Formula & Space group & Functional & Distance to the next conduction band [eV] & Hole mass [m_e] & Hole density of states mass [m_e] & Effective density of valence states at 300 K [per cm³] & Distance to the next valence band [eV] \\
\hline
CeCd(AsO4)2 & I-4m2, No. 119 & r2SCAN & 0.00 & 3.7 & 9.9 & 7.8e+20 & 0.03 \\
Li2CeTeO6 & R-3, No. 148 & r2SCAN & 0.05 & 2.3 & 8.1 & 5.8e+20 & 0.21 \\
LiCeCl5 & C2/c, No. 15 & r2SCAN+rVV10 & 0.00 & 7.2 & 13 & 1.2e+21 & 0.00 \\
Na2LiScF6 & P21/c & r2SCAN & 0.00 & 13 & 20 & 2.2e+21 & 0.00 \\
NH4La(SO4)2 & P21/m, No. 11 & r2SCAN & 0.00 & 12 & 9.4 & 7.2e+20 & 0.00 \\
RbK2PaF8 & I-4m2, No. 119 & r2SCAN & 0.00 & 16 & 15 & 1.4e+21 & 0.01 \\
Na6CeO5 & I4mm, No. 107 & r2SCAN & 0.14 & 3.5 & 20 & 2.3e+21 & 0.00 \\
Sr2LaF7 & P3m1, No. 156 & r2SCAN & 0.00 & 6.8 & 23 & 2.7e+21 & 0.18 \\
LaF3 & P63/mmc, No. 194 & r2SCAN & 0.00 & 1.4 & 2.7 & 1.1e+20 & 0.35 \\
Li2LaAcF8 & I-4, No. 82 & r2SCAN & 0.02 & 8.3 & 18 & 2e+21 & 0.00 \\
KCa2NpO6 & R3 & r2SCAN & 0.91 & 4.8 & 3.8 & 1.9e+20 & 0.18 \\
CeHfGe2O8 & I-4m2 & r2SCAN & 0.00 & 1.7 & 9.6 & 7.5e+20 & 0.00 \\